{"compound": "Ni2PtMn", "space_group": "P4/mmm", "method": "r2SCAN", "lowest optical phonon at the zone centre (negative if imaginary) [cm⁻¹]": 159.3}
{"compound": "Zr3B4", "space_group": "Immm", "method": "WC", "remark": "doubtful: it includes the strain energy of another functional's geometry", "formation energy [eV per atom]": -0.88}
{"compound": "BeCd3STe3", "space_group": "P3m1", "method": "HSE06", "density [g/cm³]": 5.277, "mean distance to the nearest neighbour [Å]": 2.618, "lattice constant a [Å]": 4.358, "lattice constant c [Å]": 14.56, "mean distance from the Be site to its 4 nearest neighbours [Å]": 2.525}
{"compound": "BaSI", "space_group": "C2/m", "method": "BLYP+D3", "volume [Å³ per atom]": 37.2}